Simulation summary

1. Bi1 La2 N1 (space group P4/nmm): PET-OMat-S (machine-learned potential) V/N 28.0 Å³/atom
2. Ca1 Cu1 Mg1 (space group P-62m): r2SCAN meta-GGA V/N 22.7 Å³/atom